| compound | space group | case | method | result |
|---|---|---|---|---|
| Rb<sub>2</sub>CuVS<sub>4</sub> | Fddd | at 300 K | r2SCAN+rVV10 | lattice thermal conductivity κ<sub>L</sub> 1.2 W/(m·K); phonon thermal conductivity of the isotopically pure crystal 1.2 W/(m·K); κ<sub>ph</sub> with boundary scattering for 100 nm grains 1.1 W/(m·K); lattice thermal diffusivity 0.85 mm²/s; constant-volume volumetric heat capacity ρc_v 1.45 MJ/(m³ K); heat-capacity-weighted anharmonic phonon linewidth as a percentage of frequency 2.9 |
| SrAsF5 | Pbcm | - | DFT-r2SCAN | centre of the most intense infrared absorption band 295 cm^-1; integrated IR intensity (strongest peak) 481 km/mol; total IR intensity 2200 km/mol; max. polar LO freq. 614 cm^-1 |
| YbCl<sub>2</sub> | Pbca | - | DFT-r2SCAN | rms vibrational amplitude of Yb in the a direction at 298 K 0.115 Å; rms vibrational amplitude of Yb in the b direction at 298 K 0.114 Å; square root of the c-axis mean-square displacement (MSD) of Yb at 298 K 0.107 Å; rms vibrational amplitude of Cl in the a direction at 298 K 0.129 Å; rms vibrational amplitude of Cl in the b direction at 298 K 0.126 Å; square root of the c-axis mean-square displacement (MSD) of Cl at 298 K 0.120 Å |
| Sc4PdPt2Zn | R-3m | - | DFT-r2SCAN | unscreened plasma frequency 4.8 eV; rms electron speed at E<sub>F</sub> 0.52 ×10⁶ m/s; logarithmic average phonon frequency ω<sub>log</sub> 8.3 meV; ħω̄_2 13 meV; electron-phonon coupling constant λ times mean square phonon energy 94 meV²; median phonon energy weighted by α²F(ω)/ω 6.6 meV |
| LaBiS<sub>3</sub> | P2<sub>1</sub>/m | at 300 K | r2SCAN+rVV10 | size of cubic forces relative to harmonic forces in per cent for classical thermal motion 19; % of heat-carrying phonon scattering from 4ph processes 8; coherence contribution to lattice thermal conductivity in percent 12 |
| MgMnO3 | R-3 | - | r2SCAN+U | cell volume per atom 9.7 A^3/atom |
| Rb<sub>2</sub>Mn<sub>3</sub>S<sub>4</sub> | Ibam | - | r2SCAN+rVV10 | mean Rb on-site force constant 30 N/m; mean Mn on-site force constant 127 N/m; mean S on-site force constant 112 N/m |
| TlCrF<sub>4</sub> | C2/c | - | r2SCAN+U | rms vibrational amplitude of F in the a direction at 298 K 0.128 Å; rms vibrational amplitude of F in the b direction at 298 K 0.120 Å; square root of the c-axis mean-square displacement (MSD) of F at 298 K 0.129 Å |